Ca1 Cr1 Mn1 P2 (space group I-4m2) by DFT-PBEsol -> formation enthalpy -0.78 eV atom⁻¹
Al1 Si1 Ta4 (space group I422) by DFT-PBEsol -> formation enthalpy -0.38 eV atom⁻¹